Simulation summary

Q: What does DFT-PBE give for LaH3 (Fm-3m) (+1% uniaxial strain along [110])?
A: The density is 5.441 g/cc, the mean distance to the closest neighbouring atom is 2.411 Å, the minimum first-shell coordination distance d_min of La is 2.412 Å, the distance from lanthanum to the furthest atom in its first coordination sphere is 2.417 Å and the avg. transverse strain εT is -0.370 %.
When unstrained LaH3 (cubic, Fm-3m) is measured, the density is 5.36 g/cm³ (298 K).

Q: What does DFT-PBE give for C2 Hg1 Ti2 (P4mm)?
A: The lattice constant a is 4.009 Å, the c-axis lattice parameter is 5.352 Å, the density is 6.184 g/cc, the mean distance to the closest neighbouring atom is 2.108 Å, the minimum first-shell coordination distance d_min of Hg is 2.229 Å and the distance from mercury to the furthest atom in its first coordination sphere is 2.229 Å.

Q: What does SevenNet-0 (machine-learned potential) give for Ni2 Th1 (Fd-3m) (keeping the ThIr2 lattice)?
A: The Voigt–Reuss–Hill shear modulus is 4.31 GPa, the Young's modulus (Voigt–Reuss–Hill average) is 12.59 GPa, the second-order elastic constant C11 is 64.07 GPa, the second-order elastic constant C12 is 49.96 GPa, the second-order elastic constant C44 is 3.06 GPa and the Poisson's ratio (Hill) is 0.462.

Q: What does DFT-PBEsol give for Ag1 H2 Na1 O2 (Pma2)?
A: The ΔHf is -0.94 eV atom⁻¹.

Q: What does MACE-MPA-0 (machine-learned potential) give for Co1 Ir1 Si4 (R-3m) (remark: without LO-TO splitting)?
A: The maximum zone-center phonon frequency (no LO-TO splitting) is 356 cm-1.

Q: What does DFT (LDA) give for ordered Ge0.875Si0.125 (R3) (+1.5% shear deformation between [0001] and [1-100])?
A: The mean distance to the closest neighbouring atom is 2.416 Å, the minimum first-shell coordination distance d_min of Ge is 2.376 Å and the distance from germanium to the furthest atom in its first coordination sphere is 2.487 Å.

Q: What does DFT-PBE give for cubic Laves phase NaAu2 ((001) in-plane biaxial strain of -1%)?
A: The electronic DOS g(EF) is 0.238 states/eV per atom, the E(ε) − E(0) is 1.126 meV atom⁻¹ and the average in-plane normal stress (+ tensile, − compressive) is -0.913 GPa.

Task: estimate the MACE-MPA-0 (machine-learned potential) result for InGaTe2 (P4/mmm).
Answer: ΔHf -0.28 eV atom⁻¹